DFT results

Within HSE06 + SOC, electrons in Cu2BeGeTe4 (I-4) is found to have a maximum PF/τ at 300 K of 5.1 ×10¹⁰ W/(m K² s), a maximum PF/τ at 600 K of 16 ×10¹⁰ W/(m K² s) and a maximum PF/τ at 900 K of 28 ×10¹⁰ W/(m K² s).
MgCdSe2 (R3m, rhombohedral) was studied in r2SCAN meta-GGA, where its NLO coefficient d_powder equals 10.6 pm/V, its d_max for E(2ω) ∥ E(ω) equals 14.7 pm/V and its Miller δ equals 0.142 pm/V.
Gd2SnI2 (P-3m1, trigonal) (at 300 K) was studied in r2SCAN+rVV10, where its median phonon group velocity (heat-carrying modes, minimum-κ direction) equals 0.70 km s⁻¹ and its median lifetime of heat-carrying phonons along the direction of lowest thermal conductivity equals 60 ps.
Within r2SCAN and r2SCAN+rVV10, BaCa2Se3 (P-3m1, trigonal) is found to have a frequency of the highest polar LO mode of 249 cm-1.